Computed values

1. amino-functionalized HfO₂(001) (monoclinic phase, μ-NH₂ coverage 3.8/nm², μ-OH coverage 3.8/nm²), reaction [C6H6N]* + HfCl4 → Cl* + [C6H6N]HfCl3 at a full inhibitor layer of aniline (bound by aniline + NH2* → C6H6N* + NH3; 3.8 per nm²), 10 Pa gas pressure, 1.06 nm² cell: transition-state theory on HSE06-D3(BJ)//r²SCAN+rVV10 (remark: not checked against measurements; in the adsorbed product the ligand only bridges to the surface; the slab has a lower form; with estimated vibrations) Arrhenius desorption energy E_des of the gaseous product, T = 250 °C 1.67 eV, 250 °C desorption rate constant of the gaseous product, as log10(k/s⁻¹) 3.1